rutile germanium dioxide, pressurized to 4.5 GPa by RPBE+U -> electron effective mass 0.21 m_e
Ba2PbHf3O9 (P4/mmm), +1.5% biaxial strain in the (110) plane by DFT (PBE) -> electron effective mass 0.89 m_e
NaScTi2O6 (P4/mmm, #123) by DFT (PBEsol) (remark: doubtful) -> electron effective mass 0.55 m_e
HfZr3O8 (Pmmm) by optB86b-vdW -> electron effective mass 0.85 m_e
ZrGe4SiN8 (C2/m, #12) by DFT (PBE) -> electron effective mass 0.19 m_e
CaPbHfTiO6 (P-42c, #112) by DFT (PBE) (remark: doubtful) -> electron effective mass 1.29 m_e
AlGaB2As4 (P-42m, #111) by WC (remark: doubtful) -> electron effective mass 0.35 m_e
titanium dioxide (P3121, #152), +1% [11-20] uniaxial strain by mBJ -> electron effective mass 1.37 m_e [observed: unstrained TiO2 (anatase, I41/amd): electron mass 1 m_e (single crystal)]
B2NP (Amm2) by rVV10 -> electron effective mass 0.48 m_e
ZnCdW2O8 (P2, #3), -1.6% [100] uniaxial strain by r2SCAN meta-GGA -> electron effective mass 1.96 m_e
tin nitride (I-43d, #220) by DFT (PBE) (remark: doubtful: the gap is so narrow that the bands may be inverted) -> electron effective mass 0.13 m_e
SrCaGaNbO6 (I-4, #82) by r2SCAN meta-GGA (remark: doubtful) -> electron effective mass 1.89 m_e
BiAsN2F2 (C2/c) by PBE+D3 (remark: doubtful: the k-points may have missed a band edge, or a crossing of bands) -> electron effective mass 0.78 m_e
InGa4P5 (I-4, #82) by DFT (PBEsol) (remark: doubtful) -> electron effective mass 0.10 m_e
SnWO5 (Pmc21, #26), +1% [001] uniaxial strain by r2SCAN meta-GGA -> electron effective mass 1.48 m_e
MoSeTe (P-6m2, #187) by r2SCAN+rVV10 -> electron effective mass 0.69 m_e